Computed values

1. AsGaInN(11-20) surface (No. 156), thickness t = 5.3 Å: LDA valence band maximum below the vacuum level 4.88 eV
2. Bi2GeTe4 (No. 166), two-dimensional (2D) nanosheet, layer count 2: PBEsol valence band maximum below the vacuum level 5.01 eV
3. LaSbTe(100) surface (No. 129), thickness t = 4.4 Å: PBEsol valence band maximum below the vacuum level 4.80 eV
4. CdPbTe2(100) surface (No. 31), thickness t = 9.1 Å: LDA valence band maximum below the vacuum level 5.23 eV
5. β-disodium disulfide(11-20) surface, thickness t = 9.0 Å: HSE06@PBE valence band maximum below the vacuum level 4.74 eV
6. CdI4Mg (No. 12), two-dimensional (2D) nanosheet, layer count 1: LDA valence band maximum below the vacuum level 6.58 eV
7. indium monophosphide, film, in (110) orientation,, t ≈ 13 Å, outermost P atoms replaced with Sb: WC valence band maximum below the vacuum level 4.29 eV
8. beta-CdH2O2, two-dimensional (2D) nanosheet, layer count 2: r2SCAN+rVV10 valence band maximum below the vacuum level 4.55 eV